When CsScBiH (P3m1) is calculated with PET-MAD-S 1.6 (machine-learned potential), the bulk modulus is 21 GPa.
We ran PET-OMAD-S (machine-learned potential) on GaMg2CuS4 (No. 82) and found that its bulk modulus is 68 GPa.
We ran PBEsol on ordered Mg0.5Cd0.25Zn0.25Se0.5S0.5 (No. 8) and found that its bulk modulus is 56 GPa.
We ran PBEsol on Mo2PbSrO8 (No. 82) and found that its bulk modulus is 73 GPa.
When Rb2InGaH4 (Amm2) is calculated with PET-OMAD-S+D3(BJ) (machine-learned potential), the bulk modulus is 19 GPa.
When ordered Mg0.5Zn0.5Pt3 (No. 225) is calculated with LDA, the bulk modulus is 246 GPa.
We ran PBEsol on CdPtNiPb (F-43m) and found that its bulk modulus is 128 GPa.
We ran HISS on YAuP (P-6m2) and found that its bulk modulus is 115 GPa.
We ran PET-OMat-S (machine-learned potential) on PbSn4Si3 (No. 160) and found that its bulk modulus is 43 GPa.
When InSbO3 (R3m) is calculated with PET-OMat-S (machine-learned potential), the bulk modulus is 69 GPa.
When HfTiMoPt (I4/mmm) is calculated with MACE-MPA-0 (machine-learned potential), the bulk modulus is 167 GPa.
We ran HSE06 on NbCu2 (I4/mmm) and found that its bulk modulus is 151 GPa.
When WAs2 (tungsten diarsenide) (No. 187) is calculated with PBEsol, the bulk modulus is 120 GPa.
When AlRhZrCa (No. 216) is calculated with PET-OMat-S (machine-learned potential), the bulk modulus is 98 GPa.
We ran PET-OMAD-S (machine-learned potential) on BeMgGe2As4 (No. 82) and found that its bulk modulus is 61 GPa.
We ran PET-MAD-S 1.6 (machine-learned potential) on Sc4AuGa3 (P4/mmm) and found that its bulk modulus is 80 GPa.
When BiNa2LiBr6 (No. 146) is calculated with PET-MAD-S 1.6 (machine-learned potential), the bulk modulus is 12 GPa.
We ran PET-OMat-S (machine-learned potential) on MgZn2As2 (P-3m1) and found that its bulk modulus is 55 GPa.
When AuLa2Ba (No. 99) is calculated with PBEsol, the bulk modulus is 27 GPa.
We ran PBEsol on Ni3Co (No. 166) and found that its bulk modulus is 234 GPa.
When ordered Si0.5Ge0.5Se2O6 (No. 2) is calculated with PBEsol, the bulk modulus is 43 GPa.
When PtRuTi4Si4 (No. 12) is calculated with PBEsol, the bulk modulus is 181 GPa.
We ran PBEsol on Ta2NbMn3Co3Ga3 (Imm2) and found that its bulk modulus is 232 GPa.
When Rh2Pd (No. 139) is calculated with HSE06, the bulk modulus is 241 GPa.
When Na2InGaS4 (I-42m) is calculated with PBEsol, the bulk modulus is 42 GPa.
We ran LDA on ordered MgS0.25Se0.5Te0.25 (No. 115) and found that its bulk modulus is 50 GPa.
When SnZrMg4O8 (No. 10) is calculated with MACE-MPA-0 (machine-learned potential), the bulk modulus is 138 GPa.
When ZrSiNbN3 (P3m1) is calculated with MACE-MPA-0 (machine-learned potential), the bulk modulus is 279 GPa.
When InMg2N (No. 194) is calculated with PBEsol, the bulk modulus is 64 GPa.
We ran HSE06 on MgBaSb (No. 139) and found that its bulk modulus is 34 GPa.
We ran PBEsol on Zn2InGa (P4/mmm) and found that its bulk modulus is 60 GPa.
When ScLaSbTe (No. 160) is calculated with PBEsol, the bulk modulus is 64 GPa.